{"formula": "MoIrCo2", "sg": "Ama2", "xc": "r2SCAN", "lattice parameter a [Å]": 4.234, "b-axis lattice constant [Å]": 9.178, "lattice constant c [Å]": 5.224, "volumetric mass density [g/cm^3]": 13.29, "average distance from each atom to its closest neighbor [Å]": 2.546, "average distance between Mo and its 12 nearest neighbours [Å]": 2.625}
{"formula": "VPdIr2Pt2", "sg": "C2/m", "case": "periodic 1/1 multilayer", "xc": "PBEsol", "volume [Å3/atom]": 14}
{"formula": "BiInAsP", "sg": "R3m", "case": "periodic 1/1 multilayer", "xc": "PET-OMAD-S (machine-learned potential)", "G_VRH [GPa]": 24.99, "E_Hill [GPa]": 66.05, "elastic constant C11 [GPa]": 81.12, "elastic constant C12 [GPa]": 44.45, "elastic constant C13 [GPa]": 47.55, "elastic constant C33 [GPa]": 127.5}
{"formula": "BaSrCaSnO", "sg": "Pmmm", "case": "periodic 1/1 multilayer", "xc": "MACE-MPA-0+D3(BJ) (machine-learned potential)", "G_VRH [GPa]": 32.84, "E_Hill [GPa]": 80.25, "highest zone-center phonon frequency of the computed cell [1/cm]": 233.5, "Poisson's ratio (Hill)": 0.222, "polycrystalline longitudinal elastic wave velocity vl [km/s]": 4.336, "polycrystalline shear wave velocity [km/s]": 2.592}